First-principles data

Formula, System, Functional, Remark, Quadrupole coupling constant C_Q of ¹¹⁵In [MHz]
am-InGaZnO4, "In atom (bonded to 5 O and 1 H; to 5 O without the defect; 1.92 Å from the defect) at an O vacancy holding one H (charge +1; as H on metal; the missing O was bonded to 1 In, 1 Ga and 1 Zn; nearest metals In at 1.9 Å, Ga at 2.3 Å, Zn at 2.4 Å, In at 2.8 Å and In at 3.4 Å)", LAK on r²SCAN geometries, "such values missed their lab check, which had only other elements; a learned potential made the glass", -76